| Crystal | Symmetry | Method | Absorption of a small sphere in water (400 to 700 nm) [μm²/μm³] | Absorption of a small sphere in water (700 to 1350 nm) [μm²/μm³] |
|---|---|---|---|---|
| Th₂BeC₂ | No. 139 | r2SCAN | 21 | 11 |
| NiRhAl2 | P4/mmm | r2SCAN | 22 | 6.6 |
| Y₂MgAu₂ | No. 127 | r2SCAN | 28 | 5.1 |
| CaMg2Zn | P4/nmm | r2SCAN | 19 | 2.8 |